First-principles data

Formula & Space group & Case & Functional & Remark & Substitution energy [eV] \\
\hline
Mn5Si3-type Y₅Si₃ & - & niobium at the silicon position (NbSi), on 1 of 12 sublattice sites & r²SCAN-L & doubtful: it includes the strain energy of another functional's geometry & 3.54 \\
Ca5 Ir3 O12 & P$\bar{6}$2m, #189 & substitutional Bi impurity at the Ir site, 1 of 6 replaced & SOGGA & doubtful: it includes the strain energy of another functional's geometry & -0.72 \\
MoAs₂ & C2/m & selenium at the molybdenum position (SeMo), on 1 of 12 sublattice sites & DFT (PBEsol) & - & 3.35 \\
KBaTa₂O₆ & I4/mmm & carbon at the oxygen position (CO), on 1 of 18 sublattice sites & HSE06 hybrid DFT & - & 5.85 \\
WC-type ZrTe & - & selenium at the tellurium position (SeTe), on 1 of 18 sublattice sites & SOGGA11 & doubtful: it includes the strain energy of another functional's geometry & -0.36 \\
orthorhombic BaTiO₃ & - & iridium at the titanium position (IrTi), on 1 of 6 sublattice sites & MACE-MPA-0+D3(BJ) (machine-learned potential) & - & 7.65 \\
MgMoPd₆ & P4/mmm & lithium at the palladium position (LiPd) (next to 4 Mo and 8 Pd), on 1 of 24 sublattice sites & BEEF-vdW & doubtful: it includes the strain energy of another functional's geometry & 0.07 \\
ZrNbSi₂As₂ & P4mm & tungsten at the zirconium position (WZr), on 1 of 4 sublattice sites & HSE06 hybrid DFT & - & 1.98 \\